Calculated properties

Q: What does r2SCAN+rVV10 give for the band of the symmetric Ge-H stretch of GeH3 bonded to Ge (one mode per cell) at the reacting site after the step Ge2H6(g) → GeH3* + GeH3* (at neighbouring atoms of two dimers in one row (bare Si and bare Ge)) on (2×1) Si(001) with H termination everywhere else (cell area 2.4 nm²) (remark: the product may have lower forms)?
A: The harmonic normal-mode frequency is 2121 cm-1, the Morse-corrected vibrational frequency is 2043 cm-1 and the harmonic freq. (deuterated, H → D) is 1503 cm-1.

Q: What does GGA-PBEsol give for the band of the scissor of CH2 bonded to C and N (mixed with the antisymmetric deformation of CH3 bonded to C; 2 modes per cell) at the reacting site after the step O-H* + O-Hf(NEtMe)3* → (O)2Hf(NEtMe)2* + HNEtMe (earlier: Hf(NEtMe)4 binds at O-H and loses NEtMe as HNEtMe) on a-SiO2 (4.1 OH/nm²) (cell area 1.5 nm²) (remark: such values missed their lab check in r2SCAN+rVV10; one small patch, and a learned potential made the glass; the product may have lower forms)?
A: The ω_harm (intensity-weighted mean) is 1403 cm-1.

Q: What does PBEsol at r2SCAN's lattice give for hydrogen at an interstitial site adjacent to hydrogen at an interstitial site in w-aluminium nitride (charge 0, C3v symmetry, local vibrational mode: the highest of 3, mainly a stretch of H-H)?
A: The mode frequency (harmonic) is 4003 cm-1.

Q: What does rev-vdW-DF2 give for the band of the N-H stretch of hydrogen-bonded NH2 bonded to Hf and Si (one mode per cell) at the reacting site after the step N-H* + Hf(OMe)4 → N-Hf(OMe)3* + MeOH on β-Si3N4(0001) with 6.0 NH2 and 6.0 NH per nm² (1.5 nm² cell) (remark: such values missed their lab check in r2SCAN+rVV10; the product may have lower forms)?
A: The harmonic normal-mode frequency is 3219 cm-1.

Q: What does GGA-PBEsol give for the band of the rock of CH3 bonded to Si (the 2nd highest in wavenumber of 3 such; 2 modes per cell) at the reacting site after the step O-H* + SiMe3(NMe2) → O-SiMe3* + HNMe2 on hydroxylated alpha-Al2O3 (0001) carrying 15.3 × 10¹⁴ bridging OH/cm² (cell area 1.4 nm²) (remark: such values missed their lab check in r2SCAN+rVV10; the product may have lower forms)?
A: The ω_harm (intensity-weighted mean) is 725 cm-1.

Q: What does r2SCAN+rVV10 give for the band of the antisymmetric deformation of CH3 bonded to Si (4 modes per cell) at the reacting site after the step O-H* + SiMe2(NMe2)2 → O-SiMe2(NMe2)* + HNMe2 on hydroxylated monoclinic HfO2(-111), with 2.3 terminal OH and 2.3 bridging OH per nm² (1.3 nm² cell) (remark: such values missed their lab check in r2SCAN+rVV10; the product may have lower forms)?
A: The ω_harm (intensity-weighted mean) is 1466 cm-1 and the harmonic freq. (deuterated, H → D) is 1056 cm-1.

Q: What does r²SCAN give for a substitutional carbon impurity at the oxygen site in rutile stannic oxide (P4_2/mnm) (charge +2, C1 symmetry, local vibrational mode: the highest of 3, mainly a stretch of O-C) (remark: its lab check passed, but had no case like this)?
A: The mode frequency (harmonic) is 1389 cm-1, the vibrational frequency in the harmonic approximation with the defect's C labelled as ¹³C rather than ¹²C is 1354 cm-1 and the harmonic frequency ω with an O atom 1.27 Å away from the defect's C labeled as ¹⁸O instead of ¹⁶O is 1363 cm-1.

Q: What does r²SCAN give for a native oxygen interstitial adjacent to a substitutional molybdenum impurity at the indium site in bixbyite indium sesquioxide (Ia-3) (charge +3, C1 symmetry, local vibrational mode: the only one found about its light atoms, mainly a stretch of O-O) (remark: its lab check passed, but had no case like this; the defect has a further local mode, which wasn't calculated)?
A: The mode frequency (harmonic) is 934 cm-1, the harmonic wavenumber after ¹⁶O → ¹⁸O isotopic substitution of the defect's oxygen is 909 cm-1 and the ω_harm (¹⁶O → ¹⁸O at an O 1.45 Å from the defect O) is 908 cm-1.

Task: estimate the GGA-PBEsol result for the band of the rock of CH3 bonded to Si (the highest in wavenumber of 3 such; 3 modes per cell) at the reacting site after the step Ge-H* + SiMe3(NMe2) → Ge-SiMe3* + HNMe2 on Ge(100)-(2×1)-H phase with all dimers doubly occupied as H–Ge–Ge–H (cell area 1.3 nm²) (remark: the product may have lower forms).
Answer: ω_harm (intensity-weighted mean) 815 cm-1

Task: estimate the r²SCAN result for hydrogen at an interstitial site adjacent to a substitutional silicon impurity at the arsenic site in cubic gallium(III) arsenide (charge 0, nearly C3v symmetry, local vibrational mode: the 5th highest of 6, a bend or wag of H across its bonds to Si and Ga).
Answer: mode frequency (harmonic) 313 cm-1

Task: estimate the PBEsol at r2SCAN's lattice result for a carbon-on-silicon antisite in 3C-carborundum (3C polytype, charge 0, Td symmetry, local vibrational mode: the 2nd highest of 2, 3-fold degenerate, in a phonon gap) (remark: its lab check passed, but had no case like this).
Answer: mode frequency (harmonic) 709 cm-1

Task: estimate the ωB97X-D3(BJ) result for gaseous MoHCl⁻ (sextet, anion of: chlorohydridomolybdenum).
Answer: harmonic vibrational wavenumber (mode 1 of 4, in increasing order) 236 cm-1, harmonic vibrational wavenumber (mode 2 of 4, in increasing order) 240 cm-1, harmonic vibrational wavenumber (mode 3 of 4, in increasing order) 274 cm-1 and harmonic vibrational wavenumber (mode 4 of 4, in increasing order) 1474 cm-1

Q: What does ωB97X-D3(BJ) give for gaseous IF2⁺ (singlet, cation of: iodine difluoride)?
A: The harmonic vibrational wavenumber (mode 1 of 3, in increasing order) is 237 cm-1, the harmonic vibrational wavenumber (mode 2 of 3, in increasing order) is 741 cm-1 and the harmonic vibrational wavenumber (mode 3 of 3, in increasing order) is 748 cm-1.

Task: estimate the r²SCAN result for fluorine at an interstitial site in zincblende Si0.5Ge0.5 (an ordered alloy, charge -1, C3v symmetry, local vibrational mode: the 3rd highest of 3, 2-fold degenerate, in a phonon gap) (remark: its lab check passed, but had no case like this; the cell may be too small; may depend on the cell's size and k-points).
Answer: mode frequency (harmonic) 262 cm-1

Task: estimate the ωB97X-D3(BJ) result for gaseous FeO(OH) (name: hydroxooxoiron) (remark: a ground state's spin is unsure).
Answer: harmonic vibrational wavenumber (mode 1 of 6, in increasing order) 35 cm-1, harmonic vibrational wavenumber (mode 2 of 6, in increasing order) 48 cm-1, harmonic vibrational wavenumber (mode 3 of 6, in increasing order) 429 cm-1, harmonic vibrational wavenumber (mode 4 of 6, in increasing order) 686 cm-1, harmonic vibrational wavenumber (mode 5 of 6, in increasing order) 934 cm-1 and harmonic vibrational wavenumber (mode 6 of 6, in increasing order) 3979 cm-1